Computed values

When Li substituting for Cu (site 1 of 3) in AgCu5Sn2 (Amm2) (1 in 20) is calculated with DFT (PBEsol), the substitution energy is -0.7 eV. As measured, Te (P3121) has an electron affinity of 4.6 eV. When the (0001) surface of trigonal Te (P3121) (6.0 Å film) is calculated with DFT (PBE), the electron affinity is 5.2 eV. When GaAl3 (Cmmm) is calculated with DFT (PBEsol), the lattice constant a is 5.645 Å, the lattice constant b is 8.101 Å and the lattice constant c is 2.867 Å. We ran DFT (PBE) on a (100) slab of tetragonal calcium manganese silicide CaMnSi (P4/nmm) (3.9 Å thick) and found that its work function is 2.7 eV. When the Cd_Al defect in hexagonal niobium tungsten aluminum carbide NbWAlC (P6_3mc) (1/8 substitution) is calculated with DFT (PBEsol), the density of states within about 0.4 eV of the Fermi level is 0.422 states/eV per atom. Experiment gives GaN (F-43m) a band gap of 3.3 eV (zincblende, low temperature). When zinc-blende gallium mononitride (F-43m) is calculated with PBE+D3(BJ), the calculated band gap is 1.5 eV. When a (0001) slab of β-trisilicon tetranitride (4.4 Å thick) is calculated with PBEsol+D3(BJ), the ionization potential is 5.8 eV. When hexagonal SrBaH3NO6 (P-6) is calculated with MACE-MPA-0 (machine-learned potential), the bulk modulus is 48 GPa.